Computed values

transition-state theory with Eckart tunneling on CCSD(T)//ωB97X-D3(BJ) gives the protolytic elimination of CH4 from Ga(CH3O)(CH3)2 + CH3OH to form Ga(CH3O)2(CH3) in the gas phase (remark: the same calculation in ωB97M-V missed its lab check on rates; its basis overbinds saddles with such heavy atoms, so the barrier is probably too low) a base-10 logarithm of the limiting high-pressure rate constant k_∞ in cm³ molecule⁻¹ s⁻¹ at 100 °C of -21.6, a base-10 logarithm of the limiting high-pressure rate constant k_∞ in cm³ molecule⁻¹ s⁻¹ at 200 °C of -20.2, a base-10 logarithm of the limiting high-pressure rate constant k_∞ in cm³ molecule⁻¹ s⁻¹ at 300 °C of -19.2 and a base-10 logarithm of the limiting high-pressure rate constant k_∞ in cm³ molecule⁻¹ s⁻¹ at 400 °C of -18.4.
transition-state theory with Eckart tunneling on ωB97M-V//ωB97X-D3(BJ) predicts that the homogeneous gas-phase ligand exchange Sn(N(CH3)2)4 + SiH2Cl2 → Sn(N(CH3)2)3Cl + SiH2ClN(CH3)2 (remark: not checked against measurements; part of the path wasn't followed, so the barrier may be higher; a lower saddle may exist; overstated, as the saddle lies below the reactants) has a base-10 logarithm of the limiting high-pressure rate constant k_∞ in cm³ molecule⁻¹ s⁻¹ at 100 °C of -15.5, a base-10 logarithm of the limiting high-pressure rate constant k_∞ in cm³ molecule⁻¹ s⁻¹ at 200 °C of -15.6, a base-10 logarithm of the limiting high-pressure rate constant k_∞ in cm³ molecule⁻¹ s⁻¹ at 300 °C of -15.6 and a base-10 logarithm of the limiting high-pressure rate constant k_∞ in cm³ molecule⁻¹ s⁻¹ at 400 °C of -15.5.
transition-state theory with Eckart tunneling on PW6B95-D3(BJ)//ωB97X-D3(BJ) predicts that the gas-phase reaction CoCp(CO)2 + Si(OCH3)(OSiH3)3 → Co(CH3O)(CO)2 + Si(OSiH3)3(cyclo[CHCHCHCHCH]) (second reactant: a molecular model of a methoxy group; surface modeled: silica) (remark: not checked against measurements; a lower saddle may exist; needs a change of spin, so may be far slower; another path, which needs no crossing of spins, may set the rate) has a log10 of the high-pressure-limit rate constant (cm³ molecule⁻¹ s⁻¹) for the triplet pathway at 100 °C of -39.9, a log10 of the high-pressure-limit rate constant (cm³ molecule⁻¹ s⁻¹) for the triplet pathway at 200 °C of -34.6, a log10 of the high-pressure-limit rate constant (cm³ molecule⁻¹ s⁻¹) for the triplet pathway at 300 °C of -31.4 and a log10 of the high-pressure-limit rate constant (cm³ molecule⁻¹ s⁻¹) for the triplet pathway at 400 °C of -29.1.
transition-state theory with Eckart tunneling on PBE0-D3(BJ)//ωB97X-D3(BJ) gives gas-phase protolytic ligand exchange between ReCl5 and CH3CH(CH3)OH forming Re(CH3CH(CH3)O)Cl4 and HCl (remark: the same calculation in ωB97M-V missed its lab check on rates; strong spin-orbit coupling is left out) a base-10 logarithm of the limiting high-pressure rate constant k_∞ in cm³ molecule⁻¹ s⁻¹ at 100 °C of -14.5, a base-10 logarithm of the limiting high-pressure rate constant k_∞ in cm³ molecule⁻¹ s⁻¹ at 200 °C of -14.6, a base-10 logarithm of the limiting high-pressure rate constant k_∞ in cm³ molecule⁻¹ s⁻¹ at 300 °C of -14.7 and a base-10 logarithm of the limiting high-pressure rate constant k_∞ in cm³ molecule⁻¹ s⁻¹ at 400 °C of -14.7.
transition-state theory with Eckart tunneling on ωB97M-V//ωB97X-D3(BJ) predicts that the gas-phase oxidative addition IrCl(CO)3 + CH3CH2I → Ir(C2H5)ClI(CO)3 (remark: this method missed its lab check on rates; may be far slower at low pressure; backside and radical paths weren't searched) has a base-10 logarithm of the limiting high-pressure rate constant k_∞ in cm³ molecule⁻¹ s⁻¹ at 100 °C of -35.7, a base-10 logarithm of the limiting high-pressure rate constant k_∞ in cm³ molecule⁻¹ s⁻¹ at 200 °C of -31.3, a base-10 logarithm of the limiting high-pressure rate constant k_∞ in cm³ molecule⁻¹ s⁻¹ at 300 °C of -28.5 and a base-10 logarithm of the limiting high-pressure rate constant k_∞ in cm³ molecule⁻¹ s⁻¹ at 400 °C of -26.4.
transition-state theory with Eckart tunneling on PBE0-D3(BJ)//ωB97X-D3(BJ) gives the exchange reaction SnCl4(g) + GeH4(g) → SnHCl3(g) + GeH3Cl(g) (remark: not checked against measurements) a base-10 logarithm of the limiting high-pressure rate constant k_∞ in cm³ molecule⁻¹ s⁻¹ at 100 °C of -31.3, a base-10 logarithm of the limiting high-pressure rate constant k_∞ in cm³ molecule⁻¹ s⁻¹ at 200 °C of -27.3, a base-10 logarithm of the limiting high-pressure rate constant k_∞ in cm³ molecule⁻¹ s⁻¹ at 300 °C of -24.7 and a base-10 logarithm of the limiting high-pressure rate constant k_∞ in cm³ molecule⁻¹ s⁻¹ at 400 °C of -22.8.
transition-state theory with Eckart tunneling on r2SCAN-D4//ωB97X-D3(BJ) predicts that the protolytic elimination of HF from PtF6 + N2H4 to form Pt(NH2NH)F5 in the gas phase (remark: the same calculation in ωB97M-V missed its lab check on rates; in ωB97M-V at 300 °C it's limited by collisions, so only an upper bound; overstated, as the saddle lies below the reactants; strong spin-orbit coupling is left out) has a base-10 logarithm of the limiting high-pressure rate constant k_∞ in cm³ molecule⁻¹ s⁻¹ at 100 °C of -9.4, a base-10 logarithm of the limiting high-pressure rate constant k_∞ in cm³ molecule⁻¹ s⁻¹ at 200 °C of -9.3, a base-10 logarithm of the limiting high-pressure rate constant k_∞ in cm³ molecule⁻¹ s⁻¹ at 300 °C of -9.3 and a base-10 logarithm of the limiting high-pressure rate constant k_∞ in cm³ molecule⁻¹ s⁻¹ at 400 °C of -9.3.
transition-state theory with Eckart tunneling on ωB97M-V//ωB97X-D3(BJ) gives the gas-phase ligand exchange Ni(dmap)2 + SiH(CH3)3 → NiH(dmap) + Si(CH3)3(OCH(CH2N(CH3)2)(CH3)) (dmap: 1-dimethylamino-2-propoxide) (remark: not checked against measurements; needs a change of spin, so may be far slower; another path, which needs no crossing of spins, may set the rate) a log10 of the high-pressure-limit rate constant (cm³ molecule⁻¹ s⁻¹) for the triplet pathway at 100 °C of -20.6, a log10 of the high-pressure-limit rate constant (cm³ molecule⁻¹ s⁻¹) for the triplet pathway at 200 °C of -19.4, a log10 of the high-pressure-limit rate constant (cm³ molecule⁻¹ s⁻¹) for the triplet pathway at 300 °C of -18.6 and a log10 of the high-pressure-limit rate constant (cm³ molecule⁻¹ s⁻¹) for the triplet pathway at 400 °C of -18.0.
transition-state theory with Eckart tunneling on r2SCAN-D4//ωB97X-D3(BJ) gives the gas-phase silylation reaction TaBr5 + Si2Cl6 → Ta(SiCl3)Br4 + SiBrCl3 (remark: not checked against measurements) a base-10 logarithm of the limiting high-pressure rate constant k_∞ in cm³ molecule⁻¹ s⁻¹ at 100 °C of -42.8, a base-10 logarithm of the limiting high-pressure rate constant k_∞ in cm³ molecule⁻¹ s⁻¹ at 200 °C of -37.2, a base-10 logarithm of the limiting high-pressure rate constant k_∞ in cm³ molecule⁻¹ s⁻¹ at 300 °C of -33.5 and a base-10 logarithm of the limiting high-pressure rate constant k_∞ in cm³ molecule⁻¹ s⁻¹ at 400 °C of -30.9.
transition-state theory with Eckart tunneling on PBE0-D3(BJ)//ωB97X-D3(BJ) (ωB97X-V for some structures) gives the gas-phase reaction MoOCl4 + Si(OCH3)(OSiH3)3 → Mo(OSi(OSiH3)3)(CH3O)Cl4 (second reactant: a molecular model of a methoxy group; surface modeled: silica) (remark: not checked against measurements) a base-10 logarithm of the limiting high-pressure rate constant k_∞ in cm³ molecule⁻¹ s⁻¹ at 100 °C of -25.8, a base-10 logarithm of the limiting high-pressure rate constant k_∞ in cm³ molecule⁻¹ s⁻¹ at 200 °C of -24.0, a base-10 logarithm of the limiting high-pressure rate constant k_∞ in cm³ molecule⁻¹ s⁻¹ at 300 °C of -22.8 and a base-10 logarithm of the limiting high-pressure rate constant k_∞ in cm³ molecule⁻¹ s⁻¹ at 400 °C of -21.9.
transition-state theory with Eckart tunneling on r2SCAN-D4//ωB97X-D3(BJ) gives the gas-phase oxidative addition WCp2 + HBr → WHCp2Br (remark: the same calculation in ωB97M-V missed its lab check on rates; needs a change of spin, so may be far slower; may be far slower at low pressure; a path in another spin may be far faster; strong spin-orbit coupling is left out) a log10 of the HPL rate coefficient (cm³ molecule⁻¹ s⁻¹) on the singlet PES at 100 °C of -17.2, a log10 of the HPL rate coefficient (cm³ molecule⁻¹ s⁻¹) on the singlet PES at 200 °C of -16.4, a log10 of the HPL rate coefficient (cm³ molecule⁻¹ s⁻¹) on the singlet PES at 300 °C of -15.9 and a log10 of the HPL rate coefficient (cm³ molecule⁻¹ s⁻¹) on the singlet PES at 400 °C of -15.4.
transition-state theory with Eckart tunneling on ωB97M-V//ωB97X-D3(BJ) predicts that the exchange reaction Si(CH2CH3)(CH3)3(g) + Zn(C2H5)2(g) → Si(CH2CH3)2(CH3)2(g) + Zn(C2H5)(CH3)(g) (remark: not checked against measurements) has a base-10 logarithm of the limiting high-pressure rate constant k_∞ in cm³ molecule⁻¹ s⁻¹ at 100 °C of -45.8, a base-10 logarithm of the limiting high-pressure rate constant k_∞ in cm³ molecule⁻¹ s⁻¹ at 200 °C of -39.7, a base-10 logarithm of the limiting high-pressure rate constant k_∞ in cm³ molecule⁻¹ s⁻¹ at 300 °C of -35.7 and a base-10 logarithm of the limiting high-pressure rate constant k_∞ in cm³ molecule⁻¹ s⁻¹ at 400 °C of -32.8.
transition-state theory with Eckart tunneling on r2SCAN-D4//ωB97X-D3(BJ) predicts that the gas-phase ligand exchange Ru(Me-amd)2(CO)2 + BCl3 → Ru(Me-amd)Cl(CO)2 + BCl2N(C(CH3)(NCH3))(CH3) (Me-amd: N,N'-dimethylacetamidinate) (remark: not checked against measurements; overstated, as the saddle lies below the reactants) has a base-10 logarithm of the limiting high-pressure rate constant k_∞ in cm³ molecule⁻¹ s⁻¹ at 100 °C of -14.0, a base-10 logarithm of the limiting high-pressure rate constant k_∞ in cm³ molecule⁻¹ s⁻¹ at 200 °C of -14.5, a base-10 logarithm of the limiting high-pressure rate constant k_∞ in cm³ molecule⁻¹ s⁻¹ at 300 °C of -14.7 and a base-10 logarithm of the limiting high-pressure rate constant k_∞ in cm³ molecule⁻¹ s⁻¹ at 400 °C of -14.8.
transition-state theory with Eckart tunneling on ωB97M-V//ωB97X-D3(BJ) gives the gas-phase protolysis W(NH2)3F3 + NH3 → W(NH2)4F2 + HF (remark: this method missed its lab check on rates) a base-10 logarithm of the limiting high-pressure rate constant k_∞ in cm³ molecule⁻¹ s⁻¹ at 100 °C of -25.9, a base-10 logarithm of the limiting high-pressure rate constant k_∞ in cm³ molecule⁻¹ s⁻¹ at 200 °C of -23.3, a base-10 logarithm of the limiting high-pressure rate constant k_∞ in cm³ molecule⁻¹ s⁻¹ at 300 °C of -21.6 and a base-10 logarithm of the limiting high-pressure rate constant k_∞ in cm³ molecule⁻¹ s⁻¹ at 400 °C of -20.4.
transition-state theory with Eckart tunneling on PBE0-D3(BJ)//ωB97X-D3(BJ) gives the gas-phase protolysis SiH(N(CH3)2)3 + CH3SH → SiH(N(CH3)2)2(SCH3) + HN(CH3)2 (remark: the same calculation in ωB97M-V missed its lab check on rates; part of the path wasn't followed, so the barrier may be higher) a base-10 logarithm of the limiting high-pressure rate constant k_∞ in cm³ molecule⁻¹ s⁻¹ at 100 °C of -24.4, a base-10 logarithm of the limiting high-pressure rate constant k_∞ in cm³ molecule⁻¹ s⁻¹ at 200 °C of -22.5, a base-10 logarithm of the limiting high-pressure rate constant k_∞ in cm³ molecule⁻¹ s⁻¹ at 300 °C of -21.2 and a base-10 logarithm of the limiting high-pressure rate constant k_∞ in cm³ molecule⁻¹ s⁻¹ at 400 °C of -20.3.
transition-state theory with Eckart tunneling on r2SCAN-D4//ωB97X-D3(BJ) gives the exchange reaction SnHCl3(g) + BH3(g) → SnH2Cl2(g) + BH2Cl(g) (remark: not checked against measurements; overstated, as the saddle lies below the reactants) a base-10 logarithm of the limiting high-pressure rate constant k_∞ in cm³ molecule⁻¹ s⁻¹ at 100 °C of -12.0, a base-10 logarithm of the limiting high-pressure rate constant k_∞ in cm³ molecule⁻¹ s⁻¹ at 200 °C of -12.3, a base-10 logarithm of the limiting high-pressure rate constant k_∞ in cm³ molecule⁻¹ s⁻¹ at 300 °C of -12.4 and a base-10 logarithm of the limiting high-pressure rate constant k_∞ in cm³ molecule⁻¹ s⁻¹ at 400 °C of -12.5.
transition-state theory with Eckart tunneling on PW6B95-D3(BJ)//ωB97X-D3(BJ) gives the gas-phase abstraction Ru(CH3)Cp(CO)2 + CH3 → Ru(CH2)Cp(CO)2 + CH4 (remark: not checked against measurements) a base-10 logarithm of the limiting high-pressure rate constant k_∞ in cm³ molecule⁻¹ s⁻¹ at 100 °C of -17.4, a base-10 logarithm of the limiting high-pressure rate constant k_∞ in cm³ molecule⁻¹ s⁻¹ at 200 °C of -16.7, a base-10 logarithm of the limiting high-pressure rate constant k_∞ in cm³ molecule⁻¹ s⁻¹ at 300 °C of -16.1 and a base-10 logarithm of the limiting high-pressure rate constant k_∞ in cm³ molecule⁻¹ s⁻¹ at 400 °C of -15.7.
transition-state theory with Eckart tunneling on ωB97M-V//ωB97X-D3(BJ) (ωB97X-V for some structures) gives the gas-phase ligand exchange MoO2(acac)2 + BH3 → MoH(O)2(acac) + BH2OC(CH3)(CHC(CH3)(O)) (acac: acetylacetonate) (remark: not checked against measurements; overstated, as the saddle lies below the reactants) a base-10 logarithm of the limiting high-pressure rate constant k_∞ in cm³ molecule⁻¹ s⁻¹ at 100 °C of -12.5, a base-10 logarithm of the limiting high-pressure rate constant k_∞ in cm³ molecule⁻¹ s⁻¹ at 200 °C of -12.9, a base-10 logarithm of the limiting high-pressure rate constant k_∞ in cm³ molecule⁻¹ s⁻¹ at 300 °C of -13.1 and a base-10 logarithm of the limiting high-pressure rate constant k_∞ in cm³ molecule⁻¹ s⁻¹ at 400 °C of -13.2.
transition-state theory with Eckart tunneling on PBE0-D3(BJ)//ωB97X-D3(BJ) predicts that the gas-phase oxidative addition Ir(Me-amd)(CO)2 + CH4 → IrH(Me-amd)(CH3)(CO)2 (Me-amd: N,N'-dimethylacetamidinate) (remark: the same calculation in ωB97M-V missed its lab check on rates; may be far slower at low pressure) has a base-10 logarithm of the limiting high-pressure rate constant k_∞ in cm³ molecule⁻¹ s⁻¹ at 100 °C of -33.2, a base-10 logarithm of the limiting high-pressure rate constant k_∞ in cm³ molecule⁻¹ s⁻¹ at 200 °C of -28.9, a base-10 logarithm of the limiting high-pressure rate constant k_∞ in cm³ molecule⁻¹ s⁻¹ at 300 °C of -26.0 and a base-10 logarithm of the limiting high-pressure rate constant k_∞ in cm³ molecule⁻¹ s⁻¹ at 400 °C of -23.9.
transition-state theory with Eckart tunneling on PBE0-D3(BJ)//ωB97X-D3(BJ) gives the gas-phase silylation Ni(EtCp)2 + SiH4 → Ni(EtCp)(SiH3) + EtCpH (EtCpH: 1-ethylcyclopentadiene) (remark: not checked against measurements) a base-10 logarithm of the limiting high-pressure rate constant k_∞ in cm³ molecule⁻¹ s⁻¹ at 100 °C of -32.9, a base-10 logarithm of the limiting high-pressure rate constant k_∞ in cm³ molecule⁻¹ s⁻¹ at 200 °C of -28.8, a base-10 logarithm of the limiting high-pressure rate constant k_∞ in cm³ molecule⁻¹ s⁻¹ at 300 °C of -26.1 and a base-10 logarithm of the limiting high-pressure rate constant k_∞ in cm³ molecule⁻¹ s⁻¹ at 400 °C of -24.1.
transition-state theory with Eckart tunneling on PW6B95-D3(BJ)//ωB97X-D3(BJ) predicts that the gas-phase protolysis PtF5I + HI → PtF4I2 + HF (remark: the same calculation in ωB97M-V missed its lab check on rates; in ωB97M-V at 300 °C it's limited by collisions, so only an upper bound; a lower saddle may exist; one step's saddle wasn't found in DFT; overstated, as the saddle lies below the reactants; strong spin-orbit coupling is left out) has a base-10 logarithm of the limiting high-pressure rate constant k_∞ in cm³ molecule⁻¹ s⁻¹ at 100 °C of -9.7, a base-10 logarithm of the limiting high-pressure rate constant k_∞ in cm³ molecule⁻¹ s⁻¹ at 200 °C of -9.6, a base-10 logarithm of the limiting high-pressure rate constant k_∞ in cm³ molecule⁻¹ s⁻¹ at 300 °C of -9.6 and a base-10 logarithm of the limiting high-pressure rate constant k_∞ in cm³ molecule⁻¹ s⁻¹ at 400 °C of -9.5.
transition-state theory with Eckart tunneling on PBE0-D3(BJ)//ωB97X-D3(BJ) predicts that the gas-phase abstraction MoH2(EtCp)2 + H → MoH2(cyclo[C(CHCH3)CHCHCHCH])(EtCp) + H2 (remark: not checked against measurements) has a base-10 logarithm of the limiting high-pressure rate constant k_∞ in cm³ molecule⁻¹ s⁻¹ at 100 °C of -12.6, a base-10 logarithm of the limiting high-pressure rate constant k_∞ in cm³ molecule⁻¹ s⁻¹ at 200 °C of -12.2, a base-10 logarithm of the limiting high-pressure rate constant k_∞ in cm³ molecule⁻¹ s⁻¹ at 300 °C of -12.0 and a base-10 logarithm of the limiting high-pressure rate constant k_∞ in cm³ molecule⁻¹ s⁻¹ at 400 °C of -11.7.
transition-state theory with Eckart tunneling on PW6B95-D3(BJ)//ωB97X-D3(BJ) predicts that the vapor-phase exchange reaction of Ti(CH3)Cl3 with SiH3N(CH3)2 yielding Ti(N(CH3)2)Cl3 and SiH3CH3 (remark: not checked against measurements) has a base-10 logarithm of the limiting high-pressure rate constant k_∞ in cm³ molecule⁻¹ s⁻¹ at 100 °C of -24.1, a base-10 logarithm of the limiting high-pressure rate constant k_∞ in cm³ molecule⁻¹ s⁻¹ at 200 °C of -22.7, a base-10 logarithm of the limiting high-pressure rate constant k_∞ in cm³ molecule⁻¹ s⁻¹ at 300 °C of -21.7 and a base-10 logarithm of the limiting high-pressure rate constant k_∞ in cm³ molecule⁻¹ s⁻¹ at 400 °C of -21.0.
transition-state theory with Eckart tunneling on ωB97M-V//ωB97X-D3(BJ) gives the gas-phase ligand exchange PtH(CH3)2Cp + SiH4 → PtH2(CH3)Cp + SiH3CH3 (remark: not checked against measurements) a base-10 logarithm of the limiting high-pressure rate constant k_∞ in cm³ molecule⁻¹ s⁻¹ at 100 °C of -41.4, a base-10 logarithm of the limiting high-pressure rate constant k_∞ in cm³ molecule⁻¹ s⁻¹ at 200 °C of -35.7, a base-10 logarithm of the limiting high-pressure rate constant k_∞ in cm³ molecule⁻¹ s⁻¹ at 300 °C of -31.9 and a base-10 logarithm of the limiting high-pressure rate constant k_∞ in cm³ molecule⁻¹ s⁻¹ at 400 °C of -29.2.
transition-state theory with Eckart tunneling on r2SCAN-D4//ωB97X-D3(BJ) (ωB97X-V for some structures) gives the gas-phase ligand exchange Ru(acac)2(CO)2 + AlH3 → RuH(acac)(CO)2 + AlH2(acac) (acac: acetylacetonate) (remark: not checked against measurements; one step's saddle wasn't found in DFT; overstated, as the saddle lies below the reactants) a base-10 logarithm of the limiting high-pressure rate constant k_∞ in cm³ molecule⁻¹ s⁻¹ at 100 °C of -9.4, a base-10 logarithm of the limiting high-pressure rate constant k_∞ in cm³ molecule⁻¹ s⁻¹ at 200 °C of -9.7, a base-10 logarithm of the limiting high-pressure rate constant k_∞ in cm³ molecule⁻¹ s⁻¹ at 300 °C of -10.1 and a base-10 logarithm of the limiting high-pressure rate constant k_∞ in cm³ molecule⁻¹ s⁻¹ at 400 °C of -10.6.
transition-state theory with Eckart tunneling on r2SCAN-D4//ωB97X-D3(BJ) gives the ScBr2 + GeH3Br abstraction channel of the gas-phase ScBr3 + GeH3 reaction (remark: not checked against measurements; in ωB97M-V at 300 °C it's limited by the products' separation, so only an upper bound; a lower saddle may exist; overstated, as the saddle lies below the reactants) a base-10 logarithm of the limiting high-pressure rate constant k_∞ in cm³ molecule⁻¹ s⁻¹ at 100 °C of -24.7, a base-10 logarithm of the limiting high-pressure rate constant k_∞ in cm³ molecule⁻¹ s⁻¹ at 200 °C of -21.5, a base-10 logarithm of the limiting high-pressure rate constant k_∞ in cm³ molecule⁻¹ s⁻¹ at 300 °C of -19.4 and a base-10 logarithm of the limiting high-pressure rate constant k_∞ in cm³ molecule⁻¹ s⁻¹ at 400 °C of -17.9.
transition-state theory with Eckart tunneling on r2SCAN-D4//ωB97X-D3(BJ) gives the gas-phase reaction CoCp2 + Si(OCH3)(OSiH3)3 → Co(CH3O)Cp + Si(OSiH3)3(cyclo[CHCHCHCHCH]) (second reactant: a molecular model of a methoxy group; surface modeled: silica) (remark: not checked against measurements; another of the model's groups binds in the highest saddle, which may lie too low; needs a change of spin, so may be far slower; another path, which needs no crossing of spins, may set the rate) a lg(k/cm³ molecule⁻¹ s⁻¹) for reaction on the quartet spin surface at 100 °C and p → ∞ of -40.0, a lg(k/cm³ molecule⁻¹ s⁻¹) for reaction on the quartet spin surface at 200 °C and p → ∞ of -35.0, a lg(k/cm³ molecule⁻¹ s⁻¹) for reaction on the quartet spin surface at 300 °C and p → ∞ of -31.7 and a lg(k/cm³ molecule⁻¹ s⁻¹) for reaction on the quartet spin surface at 400 °C and p → ∞ of -29.4.
transition-state theory with Eckart tunneling on PBE0-D3(BJ)//ωB97X-D3(BJ) gives the protolytic elimination of HBr from BBr3 + CH3CH2OH to form BBr2OCH2CH3 in the gas phase (remark: the same calculation in ωB97M-V missed its lab check on rates) a base-10 logarithm of the limiting high-pressure rate constant k_∞ in cm³ molecule⁻¹ s⁻¹ at 100 °C of -14.6, a base-10 logarithm of the limiting high-pressure rate constant k_∞ in cm³ molecule⁻¹ s⁻¹ at 200 °C of -14.6, a base-10 logarithm of the limiting high-pressure rate constant k_∞ in cm³ molecule⁻¹ s⁻¹ at 300 °C of -14.6 and a base-10 logarithm of the limiting high-pressure rate constant k_∞ in cm³ molecule⁻¹ s⁻¹ at 400 °C of -14.6.
transition-state theory with Eckart tunneling on PW6B95-D3(BJ)//ωB97X-D3(BJ) predicts that the gas-phase protolysis WH2Cp2 + CH3C(O)OH → WH(CH3C(O)O)Cp2 + H2 (remark: the same calculation in ωB97M-V missed its lab check on rates) has a base-10 logarithm of the limiting high-pressure rate constant k_∞ in cm³ molecule⁻¹ s⁻¹ at 100 °C of -35.9, a base-10 logarithm of the limiting high-pressure rate constant k_∞ in cm³ molecule⁻¹ s⁻¹ at 200 °C of -31.3, a base-10 logarithm of the limiting high-pressure rate constant k_∞ in cm³ molecule⁻¹ s⁻¹ at 300 °C of -28.3 and a base-10 logarithm of the limiting high-pressure rate constant k_∞ in cm³ molecule⁻¹ s⁻¹ at 400 °C of -26.2.
transition-state theory with Eckart tunneling on PBE0-D3(BJ)//ωB97X-D3(BJ) predicts that the gas-phase ligand exchange Pt(MeCp)(CH3)3 + SiCl4 → Pt(MeCp)(CH3)2Cl + SiCl3CH3 (remark: not checked against measurements; part of the path wasn't followed, so the barrier may be higher) has a base-10 logarithm of the limiting high-pressure rate constant k_∞ in cm³ molecule⁻¹ s⁻¹ at 100 °C of -39.2, a base-10 logarithm of the limiting high-pressure rate constant k_∞ in cm³ molecule⁻¹ s⁻¹ at 200 °C of -34.2, a base-10 logarithm of the limiting high-pressure rate constant k_∞ in cm³ molecule⁻¹ s⁻¹ at 300 °C of -30.9 and a base-10 logarithm of the limiting high-pressure rate constant k_∞ in cm³ molecule⁻¹ s⁻¹ at 400 °C of -28.6.
transition-state theory with Eckart tunneling on PW6B95-D3(BJ)//ωB97X-D3(BJ) gives the exchange reaction ReF6(g) + BH3(g) → ReHF5(g) + BH2F(g) (remark: not checked against measurements; strong spin-orbit coupling is left out) a base-10 logarithm of the limiting high-pressure rate constant k_∞ in cm³ molecule⁻¹ s⁻¹ at 100 °C of -16.4, a base-10 logarithm of the limiting high-pressure rate constant k_∞ in cm³ molecule⁻¹ s⁻¹ at 200 °C of -15.6, a base-10 logarithm of the limiting high-pressure rate constant k_∞ in cm³ molecule⁻¹ s⁻¹ at 300 °C of -15.0 and a base-10 logarithm of the limiting high-pressure rate constant k_∞ in cm³ molecule⁻¹ s⁻¹ at 400 °C of -14.6.
transition-state theory with Eckart tunneling on PW6B95-D3(BJ)//ωB97X-D3(BJ) gives the protolytic elimination of CH4 from In(CH3O)(CH3)2 + CH3OH to form In(CH3O)2(CH3) in the gas phase (remark: the same calculation in ωB97M-V missed its lab check on rates) a base-10 logarithm of the limiting high-pressure rate constant k_∞ in cm³ molecule⁻¹ s⁻¹ at 100 °C of -22.2, a base-10 logarithm of the limiting high-pressure rate constant k_∞ in cm³ molecule⁻¹ s⁻¹ at 200 °C of -20.7, a base-10 logarithm of the limiting high-pressure rate constant k_∞ in cm³ molecule⁻¹ s⁻¹ at 300 °C of -19.6 and a base-10 logarithm of the limiting high-pressure rate constant k_∞ in cm³ molecule⁻¹ s⁻¹ at 400 °C of -18.8.